DFT results

TPSS run on Li2SnN2 (#164), uniaxial [0001] strain of +0.5% finished: strain-induced change in total energy = 0.120 meV per atom, applied uniaxial stress (σ > 0 for tension) = 0.815 GPa
PET-OMat-S (machine-learned potential) run on MnNi3F8 (P2/m) finished: mean atomic volume = 12.1 Å³/atom